Compound	Case	Method	Remark	Transition-state energy (relative to the separated reactants) [eV]	Activation barrier (from the adsorbed state) [eV]	Shift of the transition-state energy by the inhibitor (inhibited less uninhibited surface, each at its best site) [eV]	Reaction energy (from the separated reactants to the adsorbed products) [eV]	Reaction energy (from the separated reactants to the separated products) [eV]
a-HfO2 with an OH site density of 6.7 sites/nm²	reaction O-H* + GaMe3 → O-GaMe2* + CH4 (GaMe3 = trimethylgallium) at a full inhibitor layer of aniline (bound by aniline + OH* → C6H6N* + H2O; 4.2 per nm²), slab cell with a surface area of 1.19 nm²	rev-vdW-DF2//r²SCAN+rVV10	not checked against measurements; one patch of a glass that a learned potential made	1.02	1.48	1.45	-0.88	-0.76